amorphous HfO2 with 6.7 OH/nm², reaction O-H* + HfCpCl3 → O-HfCl3* + CpH (HfCpCl3 = trichloro(cyclopentadienyl)hafnium) at a full inhibitor layer of acetic acid (bound by AcOH + OH* → C2H3O2* + H2O; 6.7 per nm²), less one molecule per cell,, 1.19 nm² periodic slab model / r²SCAN+rVV10 (remark: a surface atom is drawn up, over an unknown barrier; an unconfirmed saddle; one patch of a glass that a learned potential made) / net Bader charge of the reacting O atom at the TS: -1.27 e / net Bader charge of the reacting H atom at the TS: 0.48 e / net Bader charge of the reacting Hf atom at the TS: 2.60 e / net Bader charge of the reacting C atom at the TS: -0.19 e
amorphous SiO2 with 4.1 OH/nm², reaction C6H15Si* + H2 → C6H16Si + H* at a full inhibitor layer of butyl(dimethylamino)dimethylsilane (bound by SiMe2(nBu)(NMe2) + H* → SiC6H15* + C2H7N; 2.1 per nm²), 1.45 nm² periodic slab model / r²SCAN+rVV10 (remark: one patch of a glass that a learned potential made; the slab has a lower form) / net Bader charge of the reacting O atom at the TS: -1.54 e / net Bader charge of the reacting Si atom at the TS: 2.92 e